Computed values

## surface reaction BH3_ads → BH2_ads + H_ads on Mo(110) with 10.7 × 10¹⁴ cm⁻² of preadsorbed F, 1.12 nm² surface supercell
optB88-vdW//rev-vdW-DF2 results
remark: the same calculation in rev-vdW-DF2 missed its lab check on clean surfaces' barriers; the layer rearranges into a higher form than its reference, and a lower one may exist; the layer has a lower arrangement that the search missed
E_a from the adsorbed reactant: 0.18 eV
reverse barrier height, E_b,rev, from products at infinite separation on the surface: 0.45 eV

## the reaction CHCCH* → CHCC* + H* on Co/Si-terminated CoSi2(110)
RPBE//rev-vdW-DF2 results
E_a from the adsorbed reactant: 0.97 eV

## surface reaction CH3C(CH2)OH_ads → CH3C(CH)OH_ads + H_ads on single-crystal Ir(111)
optB88-vdW//rev-vdW-DF2 results
remark: the same calculation in rev-vdW-DF2 missed its lab check
E_a from the adsorbed reactant: 0.64 eV
apparent activation barrier, referenced to the gas-phase reactant: -0.89 eV

## dissociation step *BHOH → *BH + *OH on the (0001) facet of Ru
RPBE//rev-vdW-DF2 results
remark: a bond is so stretched that an adsorbate may be little more than its pieces
E_a from the adsorbed reactant: 1.85 eV